Computed values

TiCuAg2S4 in I-42m, substitutional vanadium impurity at the Ti site, 1 in every 4 substituted
functional: SG4
D(E) averaged from about 0.4 eV below to about 0.4 eV above E_F: 0.489 states/eV per atom

Pd3Sc2Mg in P4/mmm, neutral Pd vacancy (next to 6 Pd and 8 Sc), simulation box of 24 atoms
functional: r²SCAN+rVV10
D(E) averaged from about 0.4 eV below to about 0.4 eV above E_F: 0.553 states/eV per atom

NbMoRuC in P-6m2
functional: r²SCAN+SOC
D(E) averaged from about 0.4 eV below to about 0.4 eV above E_F: 0.591 states/eV per atom

Mg2ZnGa9 in P4/mmm, Cd substituting for Mg, 1 in 4
functional: HSE06
D(E) averaged from about 0.4 eV below to about 0.4 eV above E_F: 0.323 states/eV per atom

Mg2ZrRh in C2/m, neutral Rh vacancy, 32-atom cell
functional: PBEsol
D(E) averaged from about 0.4 eV below to about 0.4 eV above E_F: 0.620 states/eV per atom

D88 pentavanadium trisilicide, substitutional Nb impurity at the vanadium site (15-fold site), 1 in every 20 substituted
functional: r2SCAN
remark: doubtful
D(E) averaged from about 0.4 eV below to about 0.4 eV above E_F: 0.691 states/eV per atom

Hf2Ti5C2N5 in P-1
functional: HSE06
D(E) averaged from about 0.4 eV below to about 0.4 eV above E_F: 0.247 states/eV per atom

TaZr3Y3N8 in R-3m, substitutional Pb impurity at the Zr site, 1 in every 12 substituted
functional: HSE06
D(E) averaged from about 0.4 eV below to about 0.4 eV above E_F: 0.149 states/eV per atom